Q: What does r2SCAN give for the point defect V_Pt^× in Co4PtNi [P6/mmm] (supercell size: 36 atoms) (remark: doubtful)?
A: The net spin moment of the cell is 53.64 μB.

Task: estimate the r2SCAN result for Ir substituting for Zn (site 2 of 2) in Zn3V2O8 [Cmce] (1 in 6).
Answer: net spin moment of the cell 1 μB and largest spin moment on one atom 0.347 μB

Task: estimate the r²SCAN+D4 result for the point defect As_Te in CsNaHgTe2 [C2/m] (1 out of 12).
Answer: net spin moment of the cell 1 μB and largest spin moment on one atom 0.428 μB

Task: estimate the r²SCAN+rVV10 result for the point defect Co_Si in ilmenite-type zinc metasilicate (1 out of 14) (remark: doubtful: the run may have ended in a false, metastable or unconverged electronic or spin state).
Answer: net spin moment of the cell 5 μB and largest spin moment on one atom 3.193 μB

Task: estimate the r²SCAN+D4 result for the point defect V_Ga^× (site 1 of 2) in MgGa2Se2Te2 [P1] (supercell size: 35 atoms).
Answer: net spin moment of the cell 1 μB and largest spin moment on one atom 0.317 μB

Q: What does LAK give for the point defect V_Ba^× in Ba2RuH6 [Fm-3m] (supercell size: 36 atoms)?
A: The net spin moment of the cell is 2 μB and the largest spin moment on one atom is 0.485 μB.

Q: What does r2SCAN give for the point defect Fe_Ti (6-fold site) in Ti4AlN3 [P63/mmc] (with 4.17% iron) (remark: doubtful: the moment doesn't fit the electron count, so bands are partly filled on this k-mesh)?
A: The net spin moment of the cell is 4.4 μB and the largest spin moment on one atom is 3.420 μB.

Task: estimate the r2SCAN result for the point defect Ag_Zn in ZnMn3O7 [R-3] (1 out of 4) (remark: not the ground state).
Answer: net spin moment of the cell 35 μB and largest spin moment on one atom 2.642 μB